Simulation summary

r²SCAN predicts that SrPtS2 (Cmcm) has a net magnetic moment μ of 0.0 μ_B/atom.
r²SCAN gives O4SnTi (No. 26) a net magnetic moment μ of 0.0 μ_B/atom.
r²SCAN predicts that Ca2Si4W3 (No. 14) has a net magnetic moment μ of 0.0 μ_B/atom.
r2SCAN+rVV10 predicts that CPN3 (Pnma) has a net magnetic moment μ of 0.0 μ_B/atom.
r²SCAN gives Al4SiC2 (P21/c) a net magnetic moment μ of 0.0 μ_B/atom.
r2SCAN+rVV10 gives Mn3SSe2 (No. 166) a net magnetic moment μ of 0.0 μ_B/atom.
r²SCAN predicts that NiSbV (No. 194) has a net magnetic moment μ of 0.0 μ_B/atom.
r2SCAN+rVV10 gives CaMgO2 (No. 12) a net magnetic moment μ of 0.0 μ_B/atom.
GGA-PBEsol gives Mn3SiTi2 (No. 194) a net magnetic moment μ of 0.0 μ_B/atom.
r2SCAN+rVV10 predicts that P4Si3 (No. 62) has a net magnetic moment μ of 0.0 μ_B/atom.
r2SCAN+U gives AlMnO5Zr (No. 36) (remark: the magnetic order is undecided) a net magnetic moment μ of 0.5 μ_B/atom.
r2SCAN+rVV10 gives CrRuO5 (C2/c) a net magnetic moment μ of 0.0 μ_B/atom.
r2SCAN+U gives FeGaRh2O6 (R3) (remark: the magnetic order is undecided) a net magnetic moment μ of 0.5 μ_B/atom.
r²SCAN gives La2O11Th4 (No. 8) a net magnetic moment μ of 0.0 μ_B/atom.
r2SCAN+U gives Mn2O4Zn (No. 141) a net magnetic moment μ of 0.0 μ_B/atom.
r²SCAN gives Be2CdO3 (No. 167) a net magnetic moment μ of 0.0 μ_B/atom.
r2SCAN+rVV10 gives Al2S6TaZn (No. 109) a net magnetic moment μ of 0.0 μ_B/atom.
r²SCAN gives Co3N5W (No. 156) (remark: the magnetic order is undecided) a net magnetic moment μ of 0.0 μ_B/atom.
r²SCAN gives RbN (Pmmm) a net magnetic moment μ of 0.0 μ_B/atom.
r²SCAN predicts that VMnB2 (Amm2) has a net magnetic moment μ of 0.5 μ_B/atom.
r2SCAN+rVV10 gives AlAsO6Zn2 (No. 162) a net magnetic moment μ of 0.0 μ_B/atom.
r2SCAN+rVV10 gives HfTiSe3 (C2/m) a net magnetic moment μ of 0.0 μ_B/atom.
r2SCAN+rVV10 predicts that FeIn2Te4 (P-3m1) has a net magnetic moment μ of 0.0 μ_B/atom.
r2SCAN+rVV10 predicts that B18Bi4S17Se (No. 1) has a net magnetic moment μ of 0.0 μ_B/atom.
r2SCAN+U gives Cu3O4Ti (No. 12) a net magnetic moment μ of 0.0 μ_B/atom.
r²SCAN gives C3MoTi2 (No. 62) a net magnetic moment μ of 0.0 μ_B/atom.
r2SCAN+rVV10 predicts that BaO8P2Si (No. 12) has a net magnetic moment μ of 0.0 μ_B/atom.
r²SCAN predicts that Cr3Ni3Pd (No. 107) has a net magnetic moment μ of 0.1 μ_B/atom.
r2SCAN+rVV10 predicts that NiScAlS4 (Imma) has a net magnetic moment μ of 0.0 μ_B/atom.
r2SCAN+rVV10 predicts that Bi2Te5W (No. 11) has a net magnetic moment μ of 0.0 μ_B/atom.
r2SCAN+rVV10 gives Pt3Sb5Ti (No. 14) (remark: the magnetic order is undecided) a net magnetic moment μ of 0.0 μ_B/atom.
r²SCAN gives NNi2V3 (No. 213) (remark: the magnetic order is undecided) a net magnetic moment μ of 0.0 μ_B/atom.